Computed values

compound, system, theory, remark, isotropic ³⁹K hyperfine coupling a [MHz], axial ³⁹K hyperfine coupling b (A∥ = a + 2b) [MHz]
low quartz (silicon(IV) oxide), "carbon-for-silicon substitution adjacent to a potassium interstitial, charge 0, spin 1/2, about C1 symmetry, nucleus: K with 7 O at 2.35 to 2.80 Å and 1 C at 3.04 Å, part of the defect, 3.04 Å from the atom with the most spin", DD-PBE0 on HSE06 geometries, the isotropic part lacks core polarization, 2.87, 0.22